Calculated properties

ordered Cd0.25Hg0.75O (Pm) / RPA@r2SCAN (remark: doubtful: the cell and its end members may not have kept one structure) / excess enthalpy over a mechanical mixture of Pnma HgO and Pnma CdO: 49.49 meV/atom